Calculated properties

With AFQMC on cohesion (against r2SCAN+rVV10), we obtain for K2NaSb (space group Cmcm) a ΔE_coh (AFQMC − DFT) of -0.07 eV/atom.
With AFQMC on cohesion (against r2SCAN), we obtain for Sr3SnS4 (space group Pmmm, no. 47) a ΔE_coh (AFQMC − DFT) of 0.04 eV/atom.
Calculations on LiYO2 (space group P4/nmm, no. 129) with AFQMC on cohesion (against r2SCAN) yield a ΔE_coh (AFQMC − DFT) of 0.04 eV/atom.
With AFQMC on cohesion (against r2SCAN), we obtain for ordered KCd0.5Zn0.5F3 (space group Fm-3m, no. 225) a ΔE_coh (AFQMC − DFT) of -0.01 eV/atom.
Calculations on SrBi2O6 (space group P-31m, no. 162) with AFQMC on cohesion (against r2SCAN) yield a ΔE_coh (AFQMC − DFT) of -0.05 eV/atom.
With AFQMC on cohesion (against r2SCAN), we obtain for B2 CaO a ΔE_coh (AFQMC − DFT) of -0.20 eV/atom.
With AFQMC on cohesion (against r2SCAN+rVV10), we obtain for SnTe (space group Pnma, no. 62) a ΔE_coh (AFQMC − DFT) of -0.08 eV/atom.
Calculations on PbSiO4 (space group I-4, no. 82) with AFQMC on cohesion (against r2SCAN) yield a ΔE_coh (AFQMC − DFT) of 0.10 eV/atom.